First-principles data

We ran DD-PBE0 on a single water molecule incorporated molecularly or as two hydroxyl groups in amorphous indium gallium zinc oxide (In:Ga:Zn = 1:2:1) (EF at the CBM, relative to gas-phase H2O) (remark: a learned potential made the glass; not checked against measurements, and a related check on crystals missed; without dispersion) and found that its standard deviation over sites beside voids of the formation energy (charge 0, as two hydroxyls) is 0.35 eV. We ran r2SCAN on Ti on Al's site in Ga7AlAs8 (space group F-43m) (an ordered alloy) and found that its distance from the Ti atom to its nearest neighbour, As (charge +1) is 2.49 Å, its displacement of the Ti atom from the lattice site (charge +1) is 0.05 Å, its distance from the Ti atom to its nearest neighbour, As (charge 0) is 2.51 Å, its displacement of the Ti atom from the lattice site (charge 0) is 0.04 Å, its distance from the Ti atom to its nearest neighbour, As (charge -1) is 2.51 Å and its displacement of the Ti atom from the lattice site (charge -1) is 0.01 Å. We ran RPBE ΔSCF on r2SCAN+rVV10 geometries on a surface Mo atom (bonded to H and 10 Mo; level with the adsorbate-free surface's top heavy atom; one of 4 alike) beside reacted SiH3(NMe2) (split into C2H6NSi (on Mo) and 3 × H (on Mo)) on clean Mo(110) (0.89 nm⁻² coverage) (remark: its lab check passed, but had no case like this; other products may be lower) and found that its core-level Mo 3d5/2 binding energy (from the Fermi level, calibrated to one measured line) is 227.71 eV and its core-level Mo 3d5/2 binding-energy shift (relative to the substrate's own line) is -0.19 eV. We ran optB88-vdW//rev-vdW-DF2 on Ni-terminated δ-Ni2Si(100) (axes b < a < c) precovered with 2.9 PF3 per nm² with adsorbed atomic Si (slab area 1.05 × 10⁻¹⁴ cm² per cell) (remark: the same calculation in rev-vdW-DF2 missed its lab check on clean surfaces) and found that its formation energy (against SiH4(g) and H2(g)) is -0.37 eV. When an O atom (bonded to 4 In; 3.18 Å from the defect) at an O vacancy holding one H (charge +1; as H on metal; the missing O was bonded to 3 In; nearest metals In at 1.9 Å, In at 2.0 Å, In at 2.1 Å, In at 3.6 Å and In at 3.7 Å) in amorphous indium zinc oxide with an atomic In:Zn ratio of 5:1 is calculated with LAK on r2SCAN geometries (remark: such values missed their lab check; a learned potential made the glass; the sign means little, as η is near 1), the quadrupole coupling C_Q of ¹⁷O is -1.75 MHz. When a gain peak (mostly the N-H stretch of hydrogen-bonded NH bonded to two B and Si) in the infrared difference spectrum (after less before, reacting groups only, field normal to the surface, 20 cm-1 line width) of the step N-H* + B2H6 → N-B2H5* + H2 on NH2/NH-terminated β-Si3N4(0001) (6.0 NH2 nm⁻², 6.0 NH nm⁻²) (computational cell 1.5 nm² in area) is calculated with r2SCAN+rVV10 (remark: such values missed their lab check in r2SCAN+rVV10; the product may have lower forms), the harmonic wavenumber is 3143 cm-1. When a Zn atom (bonded to 4 O at 1.92 to 2.05 Å) in amorphous In-Zn oxide (In:Zn = 2:1) (defect-free, quenched sample 8) is calculated with r2SCAN with semicore states (remark: such values missed their lab check; a learned potential made the glass), the quadrupole coupling C_Q of ⁶⁷Zn is 25.6 MHz. We ran r2SCAN on HSE06 geometries on Al on Ga's site next to Zn on Ga's site in beta-Ga2O3 (space group C2/m) (charge +1, spin 1, on the Ga site with 4 O at a mean 1.84 Å and the Ga site with 6 O at a mean 2.00 Å, about C1 symmetry, nucleus: O with 3 Ga at 1.86 to 2.01 Å, 2.41 Å from the atom with the most spin) and found that its quadrupole coupling eQVzz/h of ¹⁷O is 1.36 MHz and its net spin on the atom (in its Voronoi cell) is 0.231 electrons. We ran optB88-vdW on rev-vdW-DF2 geometries on an ordered monolayer of the phosphonic acid C11H23O3P (R-PO(OH)2 → RPO3H* + ½ H2, R = undec-10-enyl) on bare (110) surface of RuAl (3.99 molecules per square nanometre, with 1 in the computational cell) (remark: not checked against measurements; r2SCAN+rVV10's magnetism here may be an artefact; noisy by about 0.05 eV) and found that its work function of the uncoated surface is 4.91 eV. When an In atom (neighbours O at 2.08, 2.09, 2.14 and 2.15 Å; nearest metal Ga at 3.04 Å; 1.94 Å from the defect) at an O vacancy with one H 3.3 Å away (charge 0; as H on metal; the missing O was bonded to 1 Ga and 3 Zn; the metals nearest to the vacant site are Ga at 1.7 Å, In at 1.9 Å, Zn at 2.2 Å, Ga at 3.3 Å and In at 3.8 Å) in amorphous mixed oxide of indium, gallium and zinc in the atomic proportions 3:2:1 is calculated with HSE06 on r2SCAN geometries (remark: not checked against measurements; a learned potential made the glass; this method's Ga and In couplings were 30 to 70% too small in two measured radicals; the isotropic part lacks core polarization; this form is never the stable one in HSE06), the isotropic ¹¹⁵In hyperfine coupling is 1673 MHz, the principal ¹¹⁵In hyperfine value (smallest in size) is 1608 MHz, the principal ¹¹⁵In hyperfine value (middle in size) is 1612 MHz and the principal ¹¹⁵In hyperfine value (largest in size) is 1799 MHz. When the dissociation of adsorbed Rh(CH2CHCH2)(CO)2 into adsorbed Rh(CH2CHCH)(CO)2 and adsorbed H on the Si-terminated (011) surface of MnP-type RhSi (b < a < c setting) precovered with 20.2 Rh per nm² (slab area 1.58 × 10⁻¹⁴ cm² per cell) is calculated with harmonic transition-state theory on r2SCAN+rVV10//rev-vdW-DF2 (remark: the same calculation in rev-vdW-DF2 missed its lab check on clean surfaces' barriers; the barrier may be too high, as the path starts above the reactants' lowest state; may be too fast, as any rise to the separated fragments isn't counted), the log10 of the reaction probability per collision from the gas (300 °C) is 0.0. We ran PBEsol on HSE06 geometries on an O vacancy with added S (charge +2; 0.7 Å into the amorphous InGaZnO4 from the interface; nearest its centre are S at 0.0 Å, O at 1.7 Å and In at 2.4 Å) in a stack of amorphous InGaZnO4 with an amorphous Al2O3 overlayer (remark: atoms' shifts narrowly missed their lab check; one small model of the interface; includes a wider rearrangement of the stack; atoms move off their sites) and found that its initial-state O 1s binding-energy shift caused by the defect (one atom 3.3 Å from the defect's centre) is 0.26 eV, its initial-state Al 2p binding-energy shift caused by the defect (one atom 3.3 Å from the defect's centre) is 0.30 eV, its initial-state Ga 2p binding-energy shift caused by the defect (one atom 3.5 Å from the defect's centre) is 0.31 eV and its initial-state Zn 2p binding-energy shift caused by the defect (one atom 3.5 Å from the defect's centre) is 0.19 eV.